Computed values

| formula | system | theory | remark | molecular adsorption energy (negative if bound) [eV] |
|---|---|---|---|---|
| dimerized Si(100)-(2×1) slab bearing one NH₂ per dimer along one side of the row and one H per dimer along the other | methoxo(methyl)bis(methylcyclopentadienyl)hafnium adsorbed, 1.18 nm² periodic slab model | optB88-vdW//r²SCAN+rVV10 | not checked against measurements; crowded by its periodic images | -1.02 |